Q: What does optB88-vdW//rev-vdW-DF2 give for the reaction Ni(dmap)* + H* → Ni* + Hdmap* on Ni-terminated δ-Ni2Si(100) (axes b < a < c) (Hdmap: 1-dimethylamino-2-propanol, dmap: 1-dimethylamino-2-propoxide) (remark: the same calculation in rev-vdW-DF2 missed its lab check; the saddle is only one stage's, and another may be higher; DFT didn't follow the whole path)?
A: The Ea relative to separately adsorbed reactants is 1.36 eV.

Task: estimate the r2SCAN+rVV10//rev-vdW-DF2 result for the H2* + Br* → HBr* + H* step on the Si-terminated (112) facet of tetragonal WSi2 (remark: the same calculation in rev-vdW-DF2 missed its lab check).
Answer: Ea relative to separately adsorbed reactants 1.01 eV

Q: What does optB88-vdW//rev-vdW-DF2 give for the reaction MoOCl4* + SiH3* → MoOCl3* + SiH3Cl* on Mo/Si-terminated tetragonal MoSi2(110) (remark: the same calculation in rev-vdW-DF2 missed its lab check; the barrier may be too low, as DFT didn't follow the whole path)?
A: The Ea relative to separately adsorbed reactants is 0.32 eV.

Task: estimate the r2SCAN+rVV10//rev-vdW-DF2 result for the reaction H2* + Cl* → HCl* + H* on Si-terminated MnP-type RhSi(011) (axes b < a < c) (remark: the same calculation in rev-vdW-DF2 missed its lab check).
Answer: Ea relative to separately adsorbed reactants 1.01 eV

Task: estimate the RPBE//rev-vdW-DF2 result for the elementary step W(OH)Cl4* + H* → WCl4* + H2O* on W(110) (remark: only an estimate, as no saddle converged).
Answer: Ea relative to separately adsorbed reactants 1.49 eV

Task: estimate the optB88-vdW//rev-vdW-DF2 result for the conversion of H2O* + O* to 2 OH* on the Al-terminated Al3Ta(110) slab (remark: the same calculation in rev-vdW-DF2 missed its lab check).
Answer: Ea relative to separately adsorbed reactants 0.20 eV

Task: estimate the r2SCAN+rVV10//rev-vdW-DF2 result for the reaction TiF4* + SiH3* → TiF3* + SiH3F* on Si-terminated C54-TiSi2(111) (remark: the same calculation in rev-vdW-DF2 missed its lab check; only an estimate, as no saddle converged).
Answer: Ea relative to separately adsorbed reactants 0.45 eV

Task: estimate the rev-vdW-DF2 result for the reaction Ru(acac)3* + H* → Ru(acac)2* + Hacac* on Ru(10-11) (Hacac: acetylacetone (enol), acac: acetylacetonate) (remark: this method missed its lab check; close to its periodic image, so may depend on the cell's size; the saddle is only one stage's, and another may be higher; the barrier may be far too high, as the path may not begin at the reactant's lowest pose; DFT didn't follow the whole path).
Answer: Ea relative to separately adsorbed reactants 1.73 eV

Task: estimate the r2SCAN+rVV10//rev-vdW-DF2 result for the elementary step C2H2* + O* → CHC* + OH* on Ir(111) (remark: the same calculation in rev-vdW-DF2 missed its lab check).
Answer: Ea relative to separately adsorbed reactants 1.82 eV

Task: estimate the r2SCAN+rVV10//rev-vdW-DF2 result for the elementary step CH3NCH2* + O* → CH3NCH* + OH* on Mo(321) (remark: the same calculation in rev-vdW-DF2 missed its lab check).
Answer: Ea relative to separately adsorbed reactants 1.43 eV

Q: What does RPBE//rev-vdW-DF2 give for the surface step NbI* + H* → Nb* + HI* over Si-terminated NbSi2(10-12) (remark: the top lies below the separated reactants or products)?
A: The Ea relative to separately adsorbed reactants is 2.41 eV.

Q: What does RPBE//rev-vdW-DF2 give for the reaction Sc(acac)* + H* → Sc* + Hacac* on Al/Sc-terminated Al3Sc(111) (Hacac: acetylacetone (enol), acac: acetylacetonate) (remark: the saddle is only one stage's, and another may be higher; the barrier may be too low, as DFT didn't follow the whole path; DFT didn't follow the whole path)?
A: The Ea relative to separately adsorbed reactants is 3.66 eV.

Q: What does r2SCAN+rVV10//rev-vdW-DF2 give for MeC(NMe)2* + CH3CH2OH* → MeC(NMe)(NHMe)* + CH3CH2O* on Rh(111) (HMe-amd: N,N'-dimethylacetamidine, Me-amd: N,N'-dimethylacetamidinate) (remark: the same calculation in rev-vdW-DF2 missed its lab check; the slab's lower magnetic state isn't used)?
A: The Ea relative to separately adsorbed reactants is 0.20 eV.

Task: estimate the r2SCAN+rVV10//rev-vdW-DF2 result for the surface reaction Ni(CH3)Cl* + H* ⟶ NiCl* + CH4* on the Al/Ni-terminated NiAl(110) slab (remark: the same calculation in rev-vdW-DF2 missed its lab check; the saddle is only one stage's, and another may be higher; DFT didn't follow the whole path).
Answer: Ea relative to separately adsorbed reactants 0.48 eV

Task: estimate the optB88-vdW//rev-vdW-DF2 result for the reaction Al(CH3)3F* + RhF5* → Al(CH3)2F* + Rh(CH3)F5* on Al/Rh-terminated RhAl(110) (remark: the same calculation in rev-vdW-DF2 missed its lab check; only an estimate, as no saddle converged; further bonds break past the saddle).
Answer: Ea relative to separately adsorbed reactants 1.50 eV

Task: estimate the RPBE//rev-vdW-DF2 result for the reaction of adsorbed Al(CH3CH(CH2)CH3)2 with adsorbed TiCl4 to form adsorbed Al(CH3CH(CH2)CH3)2Cl and TiCl3 on the Al-terminated (110) surface of γ-TiAl (remark: may include the slab's own magnetism; the program warned about an electronic state; a lower minimum lies just before the saddle).
Answer: Ea relative to separately adsorbed reactants 0.44 eV

Q: What does rev-vdW-DF2 give for the elementary step CH3N(CH3)CH2C(CH2)O* + O* → CH3N(CH3)CHC(CH2)O* + OH* on Cu(111) (remark: this method missed its lab check)?
A: The Ea relative to separately adsorbed reactants is 0.73 eV.

Task: estimate the rev-vdW-DF2 result for the elementary step Al(CH3)3Cl* + RuCl(CO)3* → Ru(CH3)Cl(CO)3* + Al(CH3)2Cl* on Al-terminated RuAl(100) (remark: this method missed its lab check; an adsorbate has partly split).
Answer: Ea relative to separately adsorbed reactants 1.27 eV

Task: estimate the rev-vdW-DF2 result for the reaction Ni(tmeda)Cl2* + SiCl3* → Ni(tmeda)Cl* + SiCl4* on Ni/Si-terminated NiSi(111) (tmeda: tetramethylethylenediamine) (remark: this method missed its lab check; the path may rise further; only an estimate, as no saddle converged).
Answer: Ea relative to separately adsorbed reactants 0.45 eV

Task: estimate the r2SCAN+rVV10//rev-vdW-DF2 result for the elementary step CHCHCO* + O* → CCHCO* + OH* on Co(0001) (remark: the same calculation in rev-vdW-DF2 missed its lab check).
Answer: Ea relative to separately adsorbed reactants 1.21 eV

Task: estimate the rev-vdW-DF2 result for SiCH3(ads) + H(ads) → CH4(ads) + Si(ads) on Si-terminated NiSi2(111) (remark: this method missed its lab check).
Answer: Ea relative to separately adsorbed reactants 1.83 eV

Q: What does rev-vdW-DF2 give for the surface reaction NH3* + O* → NH2* + OH* on the Ru/Si-terminated (110) surface of CsCl-type RuSi (remark: this method missed its lab check)?
A: The Ea relative to separately adsorbed reactants is 0.85 eV.

Task: estimate the RPBE//rev-vdW-DF2 result for the surface step MoF* + H* → Mo* + HF* over Si-terminated Mo5Si3(110) (remark: the saddle is only one stage's, and another may be higher; DFT didn't follow the whole path; the saddle is mainly another motion than the bond's breaking).
Answer: Ea relative to separately adsorbed reactants 2.21 eV

Q: What does RPBE//rev-vdW-DF2 give for the reaction NH3* + Cl* → NH2* + HCl* on Si-terminated ZrSi2(021) (axes c < a < b)?
A: The Ea relative to separately adsorbed reactants is 1.34 eV.